Simulation summary

crystal & system & method & remark & ⁶⁷Zn quadrupole coupling C_Q (eQV_zz/h) [MHz] \\
\hline
amorphous InGaZnO4 & Zn atom (bonded to 3 O at 1.90 to 1.92 Å), defect-free quenched configuration #8 & r2SCAN with semicore states & such values missed their lab check; a learned potential made the glass & 56.3 \\